Computed values

We ran PBE+D3 on Cu2AuAg in Pmm2, No. 25 (+1% isotropic strain within the (001) plane) (remark: doubtful) and found that its average DOS within approximately ±0.2 eV of the Fermi level is 0.291 states/eV per atom. When ZrNbSi2 in Pmc21, No. 26 is calculated with r2SCAN meta-GGA, the ρ_calc is 6.063 g/cm3, the mean NN distance is 2.543 Å, the lattice constant a is 3.766 Å, the length of lattice vector b is 10.33 Å, the cell parameter along the c axis is 6.768 Å and the ⟨dNN⟩ (Nb site, 7-fold coordination) is 2.681 Å. When Al4P2AsSb in Cm, No. 8 is calculated with GFN1-xTB (tight binding), the compression modulus is 70 GPa. When a 2D sheet of MoS2 is calculated with DFT (PBE), the EA is 4.34 eV.